Computed values

compound & symmetry & case & theory & energy of formation [eV] \\
\hline
Cu2Au5In & I4/mmm & neutral Cu vacancy, Cu-rich & r2SCAN & 0.13 \\
monoclinic LaTaO4 & P21/c & neutral O vacancy, O-rich & r2SCAN & 6.46 \\
La2Au12Ga7 & P-3 & neutral Ga vacancy, Ga-rich & r2SCAN & 0.82 \\
AlInN$_{2}$ & Pna2$_{1}$ & neutral N vacancy, N-rich chemical potentials & r2SCAN & 3.05 \\
HfTa2N & P4/nmm & neutral N vacancy, N-rich & r2SCAN & 3.43 \\
KBa4O5 & Immm & neutral O vacancy, O-rich & r2SCAN+rVV10 & 0.82 \\
Y3GaO6 & Cmc21 & neutral O vacancy, O-rich & r2SCAN & 5.09 \\
orthorhombic MgGeN2 & Pna21 & neutral N vacancy, N-rich & r2SCANh & 3.62 \\
InScS$_{2}$ & P6$_{3}$/mmc & neutral S vacancy, S-rich chemical potentials & r2SCAN & 3.49 \\
Gd2GeO5 & P21/c & neutral Ge vacancy, Ge-rich & r2SCAN & 8.01 \\
Ti$_{2}$PbCaO$_{6}$ & Amm2 & neutral O vacancy, O-rich chemical potentials & r2SCAN & 4.98 \\
Pd$_{3}$Ca$_{2}$Sb$_{4}$ & I4/mmm & neutral Sb vacancy, Sb-rich chemical potentials & r2SCAN & 0.77 \\